Computed values

We ran r²SCAN on hydrogen interstitial (H_i) in a-In-Ga-Zn-O with In:Ga:Zn = 2:1:3 (charge +1, H bonded to an O whose neighbours are Zn at 2.07 Å, In at 2.23 Å, In at 2.30 Å, next O at 1.88 Å from the H) (remark: a learned potential made the glass; this method's wavenumbers just missed their lab check) and found that its harmonic O-H stretch wavenumber is 3356 cm-1, its O-H bond length is 0.986 Å and its Bader charge of H is 0.60 e.

We ran rev-vdW-DF2 on the elementary step SiF$_{2}$CH$_{3}$* → SiFCH$_{3}$* + F* on the Si-terminated (011) surface of MnP-type RhSi (axes b < a < c) (remark: this method missed its lab check; the saddle has no imaginary mode on a rigid slab) and found that its activation barrier from the adsorbed reactant is 0.02 eV.

When the reaction O-H* + HfCpCl3 → O-HfCl3* + CpH (HfCpCl3 = trichloro(cyclopentadienyl)hafnium) on W native oxide, modeled as a-WO$_{3}$ with 4.1 OH/nm² (simulation cell cross-section 1.46 nm²) is calculated with optB88-vdW//r²SCAN+rVV10 (remark: not checked against measurements; one patch of a glass that a learned potential made), the reaction energy (from the separated reactants to the adsorbed products) is -1.33 eV, the reaction energy (from the separated reactants to the separated products) is -0.79 eV and the desorption energy of the gaseous product is 0.54 eV.

When the aqueous reaction of HF with BF$_{2}$-OSi(OH)$_{3}$ (a model cluster for borosilicate glass) that breaks the B–O bond (3 additional explicit water molecules, 1 M etchant, associative mechanism) is calculated with LC-ωPBE-D3(BJ)/SMD//B3LYP-D4 (remark: this method missed its lab check; in ωB97M-V/SMD it lies below a neighboring minimum, so is no barrier from that side), the Gibbs energy of the first transition state relative to the separated reactants (B-F forms and H transfer, 25 °C) is 14.9 kJ/mol.

When an O vacancy in the near-interface region of crystalline monoclinic HfO$_{2}$(001) on amorphous SiO$_{2}$ (1.5 Å into the monoclinic HfO2 from interface 1, total charge 0, reaction: the O vacancy + H2 → 2 H on its cations) is calculated with RPBE (remark: one path at one site in one model; the H2 is bound to the site; the start was held apart, and is no minimum; a doubtful saddle; no saddle lies above both ends; not checked against measurements), the forward barrier is 0.00 eV.

We ran r²SCAN+rVV10 + harmonic transition-state theory on rescaled rev-vdW-DF2 geometries and vibrations on carbon outdiffusion at the tantalum (110) surface (1.6 C/nm², most stable site at 2.15–4.3 Å depth → most stable site at depth ≤ 2.15 Å) and found that its log10 of the rate constant in s⁻¹ (200 °C) is -8.1, its log10 of the rate constant in s⁻¹ (300 °C) is -4.4 and its log10 of the rate constant in s⁻¹ (400 °C) is -1.8.

When the antipolar Pbca phase of Hf$_{0.5}$Zr$_{0.5}$O$_{2}$ with Ca substituted on 3.12% of the cation sites and 1.56% of the O sites vacant for charge compensation (σ = 0, single SQS configuration, Zr$_{16}$Hf$_{15}$CaO$_{63}$) is calculated with LDA (remark: not checked against measurements), the shortest edge of the pseudocubic cell is 4.972 Å, the middle edge of the pseudocubic cell is 5.038 Å and the longest edge of the pseudocubic cell is 5.199 Å.

We ran r²SCAN+rVV10 on the reaction BH3(g) → BH2* + H* (dissociative adsorption) at the two atoms of one dimer (bare Si and bare Si) on clean Si(001)-(2×1) with one Sb substituted at the closest like top-layer site that is not bonded to the reaction site (periodic surface cell, 2.36 nm²) and found that its zero-point correction to the activation barrier (from the adsorbed state) is -0.05 eV, its zero-point correction to the transition-state energy (relative to the separated reactants) is 0.06 eV, its zero-point correction to the adsorption energy before reaction is 0.10 eV and its zero-point correction to the reaction energy (from the separated reactants to the product) is 0.07 eV.